crystal; space group; theory; result
hexagonal Ba5Cd6; P-6m2; PET-OMat-S (machine-learned potential); "Voigt–Reuss–Hill shear modulus 5.64 GPa; isotropic Young's modulus in the Voigt–Reuss–Hill (VRH) scheme 15.42 GPa; C11 25.78 GPa; C12 17.30 GPa; C13 12.84 GPa; C33 37.16 GPa"
monoclinic Mg6Pd8SbAs; P2/m; PET-OMAD-S (machine-learned potential); "Voigt–Reuss–Hill shear modulus 27.53 GPa; isotropic Young's modulus in the Voigt–Reuss–Hill (VRH) scheme 76.17 GPa; highest zone-center phonon frequency of the computed cell 295.7 cm-1; mixing energy relative to Mg3Pd4Sb and Mg3Pd4As in the R-3m structure 0.569 meV atom⁻¹; ν_VRH 0.383; longitudinal sound velocity vl (polycrystalline) 4.306 km s⁻¹"
rhombohedral MgPt3O8; R-3m; MACE-MPA-0+D3(BJ) (machine-learned potential); "Voigt–Reuss–Hill shear modulus 46.07 GPa; isotropic Young's modulus in the Voigt–Reuss–Hill (VRH) scheme 117.2 GPa; C11 244.3 GPa; C12 75.23 GPa; C13 44.96 GPa; C33 79.04 GPa"
trigonal AgTlGeF6; P312; SevenNet-0 (machine-learned potential); "Voigt–Reuss–Hill shear modulus 4.60 GPa; isotropic Young's modulus in the Voigt–Reuss–Hill (VRH) scheme 12.84 GPa; C11 38.95 GPa; C12 32.44 GPa; C13 12.31 GPa; C33 20.13 GPa"